Simulation summary

DFT-LDA predicts that SbBSe (#166) (remark: doubtful: it includes the strain energy of another functional's geometry) has a ΔHf of 0.48 eV atom⁻¹.
MACE-MPA-0 (machine-learned potential) gives Ti6Al2O (P-3m1) a ΔHf of -0.89 eV atom⁻¹.